crystal & case & theory & remark & log₁₀ of the reaction probability per gas-surface collision at 300 °C, without blocking by the layer \\
\hline
reaction Ni(CH2CHCH2)(Cp)* → Ni(CH2CHCH2)* + (Cp)* on Al/Ni-terminated NiAl(110) precovered with 10.7 H per nm² & 0.94 nm² of surface per periodic cell & harmonic transition-state theory on RPBE//rev-vdW-DF2 & a lower path may have been missed; DFT didn't follow the whole path; may be too fast, as any rise to the separated fragments isn't counted & -16.4 \\
CH3OH(ads) → CH2OH(ads) + H(ads) on Ir(211) at a CH2CHCH2 precoverage of 1.8 nm⁻² & 1.09 nm² of surface per periodic cell & harmonic transition-state theory on RPBE//rev-vdW-DF2 & any barrier to entering the layer is left out & -8.8 \\
HI* → H* + I* on PF3-precovered Ru(0001) (2.9 PF3/nm²) & 1.02 nm² of surface per periodic cell & harmonic transition-state theory on r2SCAN+rVV10//rev-vdW-DF2 & the same calculation in rev-vdW-DF2 missed its lab check on clean surfaces' barriers; any barrier to entering the layer is left out; the saddle is mainly another motion than the bond's breaking & 0.0 \\
reaction Ni(CO)4* → Ni(CO)3* + CO* on Si-terminated NiSi2(111) whose surface already holds 2.6 N(CH3)2 per nm² & 1.15 nm² of surface per periodic cell & harmonic transition-state theory on optB88-vdW//rev-vdW-DF2 & the same calculation in rev-vdW-DF2 missed its lab check on clean surfaces' barriers; may be too fast, as any rise to the separated fragments isn't counted & -8.1 \\